CaYPtSi3 in Imm2 / DFT (r2SCAN) / states at the Fermi level per eV per atom of its element (Ca 3d) 0.35 / states at the Fermi level per eV per atom of its element (Y 4d) 0.78 / states at the Fermi level per eV per atom of its element (Pt 5d) 0.24 / states at the Fermi level per eV per atom of its element (Si 3p) 0.37
Sc6CS2 in P21/c / DFT (r2SCAN) / states at the Fermi level per eV per atom of its element (Sc 3d) 1.00 / states at the Fermi level per eV per atom of its element (C 2p) 0.13 / states at the Fermi level per eV per atom of its element (S 3p) 0.052
SrCaSn3 in Cmcm / DFT (r2SCAN) / states at the Fermi level per eV per atom of its element (Sr 4d) 0.23 / states at the Fermi level per eV per atom of its element (Ca 3d) 0.21 / states at the Fermi level per eV per atom of its element (Sn 5s) 0.040 / states at the Fermi level per eV per atom of its element (Sn 5p) 0.26
Y3Au3Al8 in C2/m / DFT (r2SCAN) / states at the Fermi level per eV per atom of its element (Y 4d) 0.95 / states at the Fermi level per eV per atom of its element (Au 5d) 0.12 / states at the Fermi level per eV per atom of its element (Al 3p) 0.25
Mg2Pd9Ag in P4/mmm / DFT (r2SCAN) / states at the Fermi level per eV per atom of its element (Pd 4d) 1.05 / states at the Fermi level per eV per atom of its element (Ag 4d) 0.066
Ni3Cu3Al2 in Pmmm / DFT (r2SCAN) / states at the Fermi level per eV per atom of its element (Ni 3d) 0.34 / states at the Fermi level per eV per atom of its element (Cu 3d) 0.12 / states at the Fermi level per eV per atom of its element (Al 3p) 0.32
TiTa2AlC2 in P63/mmc / DFT (r2SCAN) / states at the Fermi level per eV per atom of its element (Ti 3d) 0.25 / states at the Fermi level per eV per atom of its element (Ta 5d) 0.42 / states at the Fermi level per eV per atom of its element (Al 3p) 0.061 / states at the Fermi level per eV per atom of its element (C 2p) 0.094
NiPt3Ga in Cmcm / DFT (r2SCAN) / states at the Fermi level per eV per atom of its element (Ni 3d) 1.02 / states at the Fermi level per eV per atom of its element (Pt 5d) 0.47 / states at the Fermi level per eV per atom of its element (Ga 4s) 0.052 / states at the Fermi level per eV per atom of its element (Ga 4p) 0.15